Simulation summary

- BP (F-43m) at 3.12% Te occupancy of the P site (1.3×10²¹ Te atoms per cm³), neutral dopants in a periodic supercell, undoped r2SCAN lattice parameters, without SOC: TASK on r2SCAN geometries (remark: not checked against measurements) εF − εc for the undoped host with a jellium background at matched electron concentration 0.318 eV
- S-substituted AlAs (F-43m, 1.56% S occupancy on the As site, 3.4×10²⁰ cm⁻³), neutral dopants in a periodic supercell, undoped r2SCAN lattice parameters, without SOC: HSE06 on r2SCAN geometries (remark: not checked against measurements) EF − EC (rigid-band approximation, undoped host at the same electron concentration) 0.224 eV, g(EF) of the undoped host in the rigid-band model at equal electron concentration 2.5e+21 per eV per cm³
- I-doped SnO2 (P42/mnm, 1.04% of O sites substituted, 5.7×10²⁰ cm⁻³), periodic array of neutral dopants, undoped r2SCAN lattice, site symmetry m, no SOC: TASK on r2SCAN geometries (remark: not checked against measurements; another form is close in energy, and other methods may prefer it) Fermi level relative to the conduction band minimum 0.814 eV
- InAlP2 (P-4m2) with Te on 6.25% of the P sites (1.4×10²¹ cm⁻³), ordered alloy, periodic array of neutral dopants, at the undoped r2SCAN lattice, no spin-orbit coupling: r2SCAN (remark: not checked against measurements; the sampled k-points may miss some valleys) Fermi level relative to the conduction band minimum 0.382 eV